PET-OMAD-S (machine-learned potential) gives Cu3AuN (Pm-3m) a lowest zone-center optical phonon frequency (negative if imaginary) of 113.7 cm-1.